Simulation summary

compound, symmetry, theory, D(E) averaged from about 0.2 eV below to about 0.2 eV above E_F [states/eV per atom], avg. Fermi velocity v_F [10⁵ m/s], spin polarisation of the electronic states near the Fermi level [%], max. atomic spin moment m_s [Bohr magnetons]
TiAu2, I4/mmm, TM, 0.503, 2.678, 42.04, 0.317